First-principles data

| Compound | Functional | Remark | Result |
|---|---|---|---|
| Fm-3m Pt(100) on R-3m RbDyO2(10-11) | r2SCAN+rVV10 with HSE06 band edges | this method failed a lab check: a barrier's change between two metals on one substrate; 4f levels left out | Schottky barrier to the conduction band 2.35 eV; Schottky barrier to the valence band 2.69 eV |
| CsCl-type LiTl (110) deposited on hexagonal Ru (10-11) | r2SCAN+rVV10 | - | ideal work of separation 2.77 J/m²; shortest interatomic distance across the interface 2.55 Å; work function difference (film minus the substrate) -1.26 eV |
| TeO2/GaGeTe van der Waals heterostructure | r2SCAN+rVV10 | - | interlayer binding energy per unit area 13.6 meV/Å²; d_int 3.35 Å; interfacial dipole shift -0.0255 eV |
| P6/mmm VB2(10-11) on R-3c AlF3(11-20) | r2SCAN+rVV10 with HSE06 band edges | this method failed a lab check: a barrier's change between two metals on one substrate | Schottky barrier to the conduction band 2.61 eV; Schottky barrier to the valence band 8.14 eV |
| ZrSe2 on PtSe2 | r2SCAN+rVV10 with HSE06 band edges | - | electron barrier from the bottom layer into the top layer -0.755 eV |
| β-BaCu4S3 (011) deposited on tetragonal LaOF (100) | r2SCAN+rVV10 | - | ideal work of separation 0.873 J/m²; shortest interatomic distance across the interface 1.94 Å; interface dipole (ID) 2.05 eV |
| sillenite Bi12GeO20 (110) deposited on C-type Lu2O3 (110) | r2SCAN+rVV10 | - | ideal work of separation 1.37 J/m²; shortest interatomic distance across the interface 2.15 Å; interface dipole (ID) 0.833 eV |
| F-43m AlSb(110) on Pm-3m Mg3NF3(100) | r2SCAN+rVV10 | - | ideal work of separation 0.742 J/m²; shortest interatomic distance across the interface 1.97 Å; interface dipole (ID) 2.06 eV |